Simulation summary

crystal & space group & theory & calculated least direct gap [eV] \\
\hline
CdNbO3Cl & Pnma & HSE06 & 5.16 \\